Calculated properties

compound, system, method, remark, "core-level O 1s binding energy (from the vacuum level of the adsorbate-free surface, calibrated to one measured line) [eV]", core-level O 1s binding-energy shift (relative to the substrate's own line) [eV]
α-cristobalite SiO2(101) with 4.9 single silanols per nm², "surface O atom (bonded to H and Si, and to Hf of the adsorbate; level with the adsorbate-free surface's top heavy atom) beside the adsorbed product of the step O-Hf(NEtMe)3* → O-Hf(NEtMe)(NMeCHMe)* + HNEtMe (earlier: Hf(NEtMe)4 binds at O-H and loses NEtMe as HNEtMe), coverage 0.61 per nm²", HSE06 ΔSCF on r2SCAN+rVV10 geometries, "its lab check passed, but had no case like this; the product may have lower forms", 539.70, 1.75
"HfO2(-111) (monoclinic, hydroxylated, 2.3 terminal OH nm⁻² + 2.3 bridging OH nm⁻²)", "O atom (in C12H27HfO3; bonded to C and Hf) of the adsorbed product of the step O-H* + Hf(OtBu)4 → O-Hf(OtBu)3* + tBuOH, coverage 0.76 per nm²", PBEsol ΔSCF on r2SCAN+rVV10 geometries, "its lab check passed, but had no case like this; the product may have lower forms", 536.31, 0.96
bare α-Al2O3(0001), "surface O atom (bonded to 2 Al, and to Si of the adsorbate; 0.2 Å above the adsorbate-free surface's top heavy atom) beside reacted Si2H6 (split into H5Si2 (on O) and H (on Al)), coverage 0.73 per nm²", HSE06 ΔSCF on r2SCAN+rVV10 geometries, "its lab check passed, but had no case like this; other products may be lower", 537.09, 1.86